Computed values

CCSD(T)//ωB97X-D3(BJ) gives the gas-phase dissociation RhHCl → RhH + Cl (remark: not checked against measurements) a BDE at 0 K of 3.19 eV. CCSD(T)//ωB97X-D3(BJ) predicts that the gas-phase dissociation GaMe2Et → GaMeEt + CH3 (remark: not checked against measurements) has a BDE at 0 K of 3.25 eV. B2GP-PLYP-D3(BJ)//ωB97X-D3(BJ) gives the gas-phase dissociation Hdmpd → CH3C(CH)CH3 + CH3CCH2 (parent molecule: 2,4-dimethyl-1,3-pentadiene) (remark: not checked against measurements) a BDE at 0 K of 4.69 eV. PBE0-D3(BJ)//ωB97X-D3(BJ) gives the gas-phase dissociation TiCpCl → TiCp + Cl (remark: not checked against measurements; a ground state's spin is unsure) a BDE at 0 K of 5.44 eV. B2GP-PLYP-D3(BJ)//ωB97X-D3(BJ) gives the gas-phase dissociation RuCpEt → RuEt + Cp (remark: not checked against measurements; a species has a lower, rearranged form) a BDE at 0 K of 4.54 eV. r2SCAN-D4//ωB97X-D3(BJ) gives the gas-phase dissociation Sn(SiCl3)Cl3 → Sn(SiCl3)Cl2 + Cl (remark: not checked against measurements) a BDE at 0 K of 3.55 eV. B2GP-PLYP-D3(BJ)//ωB97X-D3(BJ) gives the gas-phase dissociation GaCl2(OtBu) → GaCl(OtBu) + Cl (remark: not checked against measurements) a BDE at 0 K of 4.18 eV. r2SCAN-D4//ωB97X-D3(BJ) gives the removal of one fluorine atom from an isolated InHFCl molecule to leave InHCl (remark: not checked against measurements) a BDE at 0 K of 4.73 eV. B2GP-PLYP-D3(BJ)//ωB97X-D3(BJ) gives the gas-phase dissociation Hf(NH2)2(NMe2)2 → Hf(NH2)(NMe2)2 + NH2 (remark: not checked against measurements) a BDE at 0 K of 4.59 eV. B2GP-PLYP-D3(BJ)//ωB97X-D3(BJ) predicts that the gas-phase dissociation ZnMe(tBu) → ZnMe + tBu (remark: not checked against measurements) has a BDE at 0 K of 2.53 eV. r2SCAN-D4//ωB97X-D3(BJ) predicts that the gas-phase dissociation Rh(EtCp) → Rh + EtCp (remark: not checked against measurements; a ground state's spin is unsure; an atom's spin-orbit lowering may be too small) has a BDE at 0 K of 3.05 eV. PBE0-D3(BJ)//ωB97X-D3(BJ) gives the gas-phase dissociation MgMeCl → MgCl + CH3 (remark: not checked against measurements) a BDE at 0 K of 2.58 eV. B2GP-PLYP-D3(BJ)//ωB97X-D3(BJ) predicts that the reaction SiCl2(SH)(g) → SiCl2(g) + SH(g) (remark: not checked against measurements) has a BDE at 0 K of 2.03 eV. r2SCAN-D4//ωB97X-D3(BJ) gives the gas-phase dissociation Mg(NEtMe)(OH) → Mg(NEtMe) + OH (remark: not checked against measurements) a BDE at 0 K of 4.50 eV. r2SCAN-D4//ωB97X-D3(BJ) gives the reaction AsO(OH)(g) → AsO(g) + OH(g) (remark: not checked against measurements) a BDE at 0 K of 3.90 eV. ωB97M-V//ωB97X-D3(BJ) predicts that the gas-phase dissociation AlH2(NMe2) → AlH(NMe2) + H (remark: not checked against measurements) has a BDE at 0 K of 3.73 eV. r2SCAN-D4//ωB97X-D3(BJ) predicts that the gas-phase dissociation CoCl(tmeda) → Co(tmeda) + Cl (tmeda: tetramethylethylenediamine) (remark: not checked against measurements; a ground state's spin is unsure) has a BDE at 0 K of 5.12 eV. B2GP-PLYP-D3(BJ)//ωB97X-D3(BJ) predicts that the removal of one chlorine atom from an isolated GaCl2(NSi2H6) molecule to leave GaCl(NSi2H6) (remark: not checked against measurements) has a BDE at 0 K of 4.25 eV. B2GP-PLYP-D3(BJ)//ωB97X-D3(BJ) gives the removal of one bromine atom from an isolated C2H5Br molecule to leave C2H5 (parent molecule: bromoethane) (remark: not checked against measurements) a BDE at 0 K of 2.88 eV. ωB97M-V//ωB97X-D3(BJ) predicts that the gas-phase dissociation Sn(tBu)(NMe2) → Sn(NMe2) + tBu (remark: not checked against measurements) has a BDE at 0 K of 1.91 eV. CCSD(T)//ωB97X-D3(BJ) gives the gas-phase dissociation GaH3(SMe2) → GaH2(SMe2) + H (remark: not checked against measurements) a BDE at 0 K of 3.51 eV. PBE0-D3(BJ)//ωB97X-D3(BJ) gives the removal of one fluorine atom from an isolated CHFCl2 molecule to leave CHCl2 (remark: not checked against measurements) a BDE at 0 K of 4.48 eV. CCSD(T)//ωB97X-D3(BJ) predicts that the gas-phase dissociation Ph → C6H4 (SMILES c1ccccc#1) + H (parent molecule: phenyl radical) (remark: not checked against measurements) has a BDE at 0 K of 3.46 eV. B2GP-PLYP-D3(BJ)//ωB97X-D3(BJ) gives the gas-phase dissociation 1-C4F8 → CF3CF2CFCF + F (parent molecule: octafluoro-1-butene) (remark: not checked against measurements) a BDE at 0 K of 5.36 eV. B2GP-PLYP-D3(BJ)//ωB97X-D3(BJ) predicts that the reaction IrF2(NH2)(g) → IrF2(g) + NH2(g) (remark: not checked against measurements) has a BDE at 0 K of 2.75 eV. ωB97M-V//ωB97X-D3(BJ) predicts that the gas-phase dissociation TiCp2Me → TiCp2 + CH3 (remark: not checked against measurements) has a BDE at 0 K of 2.08 eV. r2SCAN-D4//ωB97X-D3(BJ) gives gas-phase ScCl homolysis to Sc and Cl (remark: not checked against measurements; a ground state's spin is unsure) a BDE at 0 K of 4.95 eV. ωB97M-V//ωB97X-D3(BJ) gives the gas-phase dissociation MoCp(allyl) → MoCp + allyl (remark: not checked against measurements; a ground state's spin is unsure) a BDE at 0 K of 3.76 eV. r2SCAN-D4//ωB97X-D3(BJ) gives the gas-phase dissociation AlMe(CF3) → Al(CF3) + CH3 (remark: not checked against measurements) a BDE at 0 K of 2.00 eV. PBE0-D3(BJ)//ωB97X-D3(BJ) predicts that the gas-phase dissociation Sn(NMe2)3 → Sn(NMe2)2 + NMe2 (remark: not checked against measurements) has a BDE at 0 K of 0.81 eV. B2GP-PLYP-D3(BJ)//ωB97X-D3(BJ) gives the removal of one chlorine atom from an isolated MnCl(CO)4 molecule to leave Mn(CO)4 (remark: not checked against measurements; a ground state's spin is unsure; spin-contaminated) a BDE at 0 K of 3.94 eV. r2SCAN-D4//ωB97X-D3(BJ) gives the gas-phase dissociation AlMeI → AlI + CH3 (remark: not checked against measurements) a BDE at 0 K of 1.65 eV.